According to r²SCAN+U shifted to the HSE06 gap, ZnMnC2O6 (space group R-3) has a n(E ⊥ c) at 589 nm of 1.85 and a nc(589 nm) of 1.63. At the r²SCAN+rVV10 shifted to the HSE06 gap level, C10H6N2S3 (space group P21) shows a n (λ = 589 nm, E nearly ⊥ bc) of 1.76, a principal index of refraction at λ = 589 nm with vibration direction 3° from c of 2.19 and a refractive index nb at 589 nm of 2.61. At the r²SCAN+rVV10 shifted to the HSE06 gap level, BaPb2SnBr8 (space group P2/m) shows a principal index of refraction at λ = 589 nm with vibration direction 14° from c of 2.20, a refractive index nb at 589 nm of 2.23 and a real part of the refractive index at 589 nm with the electric field 15° off the a axis of 2.25. According to r²SCAN shifted to the HSE06 gap+SOC, La2Zr2O5Te2 (space group I4/mmm) has a n(E ⊥ c) at 589 nm of 2.80 and a nc(589 nm) of 2.65. At the r²SCAN shifted to the HSE06 gap level, NaKTeO4 (space group P2_1/m) shows a refractive index nb at 589 nm of 1.63, a nc(589 nm) of 1.64 and a n(589 nm) for E ⊥ bc of 1.68. According to r²SCAN+rVV10 shifted to the HSE06 gap, OsIBr3 (space group Cc) has a principal index of refraction at λ = 589 nm with vibration direction 31° from c of 1.21, a real part of the refractive index at 589 nm with the electric field 45° off the a axis of 2.17 and a refractive index at 589 nm in a direction 45° from the b axis of 2.71. According to r²SCAN+U shifted to the HSE06 gap, RhNiAc2O6 (space group P2_1/c) has a principal index of refraction at λ = 589 nm with vibration direction 17° from c of 1.88, a refractive index nb at 589 nm of 2.15 and a real part of the refractive index at 589 nm with the electric field 53° off the a axis of 3.60. According to r²SCAN+rVV10 shifted to the HSE06 gap, Fr2GaCl5 (space group I4mm) has a n(E ⊥ c) at 589 nm of 1.70 and a nc(589 nm) of 1.67.